Within DFT (PBEsol), a (010) film of SiS2 (about 12 Å thick, with Te for the outermost S) is found to have a VBM depth below vacuum of 5.77 eV.

Within DFT (PBEsol), a (10-11)-oriented Mg2CaP2O8 surface (P-3, no. 147) (slab thickness = 7.7 Å) is found to have a VBM depth below vacuum of 6.59 eV.